Computed values

Within N12, monoclinic Fr3Cu2AgSb2 [C2/m, no. 12] (remark: doubtful: the cell and its end members may not have kept one structure) is found to have an alloy formation enthalpy from the R-3m parent compounds Fr3Ag3Sb2 and Fr3Cu3Sb2 of -0.173 meV per atom.